{"formula": "C54 TiSi2", "sg": "Fddd", "case": "(001) surface, 4.3 Å film", "xc": "LDA", "surface energy σ [J/m2]": 2.26}
{"formula": "ZnCdSe₂", "sg": "P3m1", "case": "(112̄0) face, 6.1 Å thick film", "xc": "MACE-MPA-0 (machine-learned potential)", "surface energy σ [J/m2]": 0.25}
{"formula": "InAl2P2As", "sg": "P3m1", "case": "(11-20) surface, 8.0 Å film", "xc": "LDA", "remark": "doubtful: it includes the strain energy of another functional's geometry", "surface energy σ [J/m2]": 0.89}
{"formula": "cuprite (Cu₂O)", "case": "(111) face, 7.5 Å thick film", "xc": "LDA", "surface energy σ [J/m2]": 1.22}
{"formula": "InYTeSe", "sg": "R3m", "case": "(112̄0) face, 6.3 Å thick film", "xc": "LDA", "remark": "doubtful: it includes the strain energy of another functional's geometry", "surface energy σ [J/m2]": 0.72}
{"formula": "TiZrSi₂", "sg": "P2₁/m", "case": "(010) face, 5.5 Å thick film", "xc": "MACE-MPA-0 (machine-learned potential)", "surface energy σ [J/m2]": 1.86}
{"formula": "Cs₃BrI₂", "sg": "Cmmm", "case": "(100) face, 9.4 Å thick film", "xc": "MACE-MPA-0 (machine-learned potential)", "surface energy σ [J/m2]": 0.14}
{"formula": "NaCl", "case": "(110) face, 12.1 Å thick film", "xc": "PET-MAD-S 1.6 (machine-learned potential)", "surface energy σ [J/m2]": 0.39, "measured": "NaCl (Fm-3m): surface energy 0.3 J/m² (experimental)"}
{"formula": "Ge₃SSeTe", "sg": "Cm", "case": "(010) face, 7.9 Å thick film", "xc": "PET-OMAD-S (machine-learned potential)", "surface energy σ [J/m2]": 0.29}
{"formula": "Ti₂Hf₂CN₃", "sg": "R3̄m", "case": "(112̄0) face, 4.7 Å thick film", "xc": "PET-MAD-S 1.6 (machine-learned potential)", "surface energy σ [J/m2]": 3.39}
{"formula": "Al₂Ga₃Sb₅", "sg": "R3m", "case": "(112̄0) face, 8.8 Å thick film", "xc": "PET-MAD-S 1.6 (machine-learned potential)", "surface energy σ [J/m2]": 0.61}
{"formula": "Nb₂TaC₃", "sg": "Immm", "case": "(001) face, 4.8 Å thick film", "xc": "SevenNet-0 (machine-learned potential)", "surface energy σ [J/m2]": 2.81}
{"formula": "GaIn₂PSb₂", "sg": "Imm2", "case": "(010) face, 20.0 Å thick film", "xc": "SCAN", "remark": "doubtful: it includes the strain energy of another functional's geometry", "surface energy σ [J/m2]": 0.49}
{"formula": "RuMo₂TiN₂", "sg": "Imm2", "case": "(100) face, 8.3 Å thick film", "xc": "GGA-PBE", "remark": "doubtful: it includes the strain energy of another functional's geometry", "surface energy σ [J/m2]": 1.63}
{"formula": "Hg₂SSe", "sg": "P3m1", "case": "(112̄0) face, 8.5 Å thick film", "xc": "PET-OMAD-S (machine-learned potential)", "surface energy σ [J/m2]": 0.15}
{"formula": "CdMg₄O₅", "sg": "Immm", "case": "(010) face, 4.3 Å thick film", "xc": "MACE-MPA-0 (machine-learned potential)", "surface energy σ [J/m2]": 0.61}
{"formula": "rock-salt RbBr", "case": "(001) face, 17.0 Å thick film", "xc": "LDA", "surface energy σ [J/m2]": 0.19}
{"formula": "alpha-AlLiO₂", "case": "(112̄0) face, 8.5 Å thick film", "xc": "GGA-PBEsol", "remark": "doubtful: it includes the strain energy of another functional's geometry", "surface energy σ [J/m2]": 2.15}
{"formula": "CoFe₄", "sg": "I4/m", "case": "(110) face, 9.0 Å thick film", "xc": "PET-OMat-S (machine-learned potential)", "surface energy σ [J/m2]": 2.59}
{"formula": "alpha-HgNa", "case": "(001) face, 8.0 Å thick film", "xc": "LDA", "remark": "doubtful: it includes the strain energy of another functional's geometry", "surface energy σ [J/m2]": 0.39}
{"formula": "Ga2Al3NP4", "sg": "Cm", "case": "(010) surface, 7.4 Å film", "xc": "SevenNet-0 (machine-learned potential)", "surface energy σ [J/m2]": 0.67}
{"formula": "γ-CuTi", "case": "(100) face, 6.3 Å thick film", "xc": "GGA-PBE", "surface energy σ [J/m2]": 2.01}
{"formula": "VTi₃CN", "sg": "Imm2", "case": "(100) face, 8.1 Å thick film", "xc": "optB88-vdW", "remark": "doubtful: it includes the strain energy of another functional's geometry", "surface energy σ [J/m2]": 2.29}
{"formula": "L11 CuNi", "case": "(112̄0) face, 8.8 Å thick film", "xc": "SevenNet-0 (machine-learned potential)", "surface energy σ [J/m2]": 1.71}
{"formula": "In₃NPAs", "sg": "P3m1", "case": "(112̄0) face, 8.0 Å thick film", "xc": "GGA-PBE", "remark": "doubtful: it includes the strain energy of another functional's geometry", "surface energy σ [J/m2]": 0.36}
{"formula": "GaAl₂P₂As", "sg": "P3m1", "case": "(112̄0) face, 7.8 Å thick film", "xc": "SCAN", "remark": "doubtful: it includes the strain energy of another functional's geometry", "surface energy σ [J/m2]": 0.93}
{"formula": "CsCl-type CdCa", "case": "(110) face, 16.0 Å thick film", "xc": "PET-OMat-S (machine-learned potential)", "surface energy σ [J/m2]": 0.52}
{"formula": "Al₂AsSb", "sg": "R3m", "case": "(112̄0) face, 6.2 Å thick film", "xc": "GGA-PBEsol", "remark": "doubtful: it includes the strain energy of another functional's geometry", "surface energy σ [J/m2]": 0.70}
{"formula": "WSiGe", "sg": "Pmmn", "case": "(010) face, 8.1 Å thick film", "xc": "r²SCAN", "remark": "doubtful: it includes the strain energy of another functional's geometry", "surface energy σ [J/m2]": 2.02}
{"formula": "TiZrHfN₃", "sg": "Imm2", "case": "(010) face, 6.7 Å thick film", "xc": "GGA-PBE", "surface energy σ [J/m2]": 1.33}
{"formula": "Hf₄CN", "sg": "Cmmm", "case": "(010) face, 11.4 Å thick film", "xc": "GGA-PBE", "surface energy σ [J/m2]": 2.11}
{"formula": "Zr2NiZnAl2", "sg": "C2/m", "case": "(010) surface, 7.6 Å film", "xc": "GGA-PBEsol", "surface energy σ [J/m2]": 1.93}